{"compound": "layered hexagonal GaN co-doped with 2.08 cat% Li and 4.17 cat% Si, held flat", "system": "zero external stress, random alloy modelled by one Ga45Si2LiN48 SQS", "method": "HSE06 on r2SCAN+rVV10 geometries", "remark": "not checked against measurements", "VBM position with the wurtzite VBM as zero, anion-aligned [eV]": 0.13, "conduction band minimum relative to that of the wurtzite phase, anion-aligned [eV]": -0.03}
{"compound": "zinc blende ZnS with Cd on 33.3% of the cation sites", "system": "stress-free, one quasi-random Zn32Cd16S48 cell", "method": "HSE06 on r2SCAN+rVV10 geometries", "remark": "not checked against measurements", "VBM position with the wurtzite VBM as zero, anion-aligned [eV]": -0.01, "conduction band minimum relative to that of the wurtzite phase, anion-aligned [eV]": -0.08}
{"compound": "zb-GaN:Cr with Cr on 16.7% of cation sites", "system": "zero external stress, random alloy modelled by one Ga40Cr8N48 SQS", "method": "HSE06 on r2SCAN+rVV10 geometries", "remark": "not checked against measurements", "VBM position with the wurtzite VBM as zero, anion-aligned [eV]": 0.13, "conduction band minimum relative to that of the wurtzite phase, anion-aligned [eV]": 0.06}
{"compound": "rock salt AlN with Ca on 16.7% of the cation sites and Sn on 16.7% of the cation sites", "system": "stress-free, one quasi-random Al32Ca8Sn8N48 cell", "method": "HSE06 on r2SCAN+rVV10 geometries", "remark": "not checked against measurements", "VBM position with the wurtzite VBM as zero, anion-aligned [eV]": 0.17, "conduction band minimum relative to that of the wurtzite phase, anion-aligned [eV]": 1.05}